First-principles data

[SOGGA] InGaAl2N4 in #121, point defect Si_Al, 1 in 8 (remark: doubtful: it includes the strain energy of another functional's geometry): substitution energy = 1.40 eV
[PBEsol] MgHg2Te3 in #44, point defect Ga_Mg, 1 in 5 (remark: doubtful): substitution energy = 1.32 eV
[r²SCAN] AgCrTiS4 in #24, point defect As_S (next to 1 Ag, 2 Cr and 1 Ti), 1 in 16: substitution energy = 2.16 eV
[optB88-vdW] Zr2AuGe2 in P4/mbm, Sc substituting for Zr, 1 in 12 (remark: doubtful: it includes the strain energy of another functional's geometry): substitution energy = -0.54 eV
[mBEEF] NbRhNi4 in #216, point defect Ta_Nb, 1 in 4 (remark: doubtful: it includes the strain energy of another functional's geometry): substitution energy = -0.13 eV
[LDA] Mg2AuZn3 in R-3m, Cd substituting for Mg, 1 in 8 (remark: doubtful: it includes the strain energy of another functional's geometry): substitution energy = 0.52 eV
[SevenNet-0 (machine-learned potential)] MgSc2Ni in P4/mmm, Pb substituting for Mg, 1 in 8: substitution energy = -0.99 eV
[r²SCAN+SOC] Nb2CSe2, P substituting for C in a sheet, 1 in 9 (remark: doubtful: it includes the strain energy of another functional's geometry): substitution energy = 0.05 eV